| Crystal | Symmetry | Functional | Smallest platinum–platinum separation d$_{min}$ [Å] | Ca–Pt nearest-neighbor distance [Å] | Y–Pt nearest-neighbor distance [Å] |
|---|---|---|---|---|---|
| Ca3YPt8 | R3m | r2SCAN | 2.69 | 3.13 | 3.14 |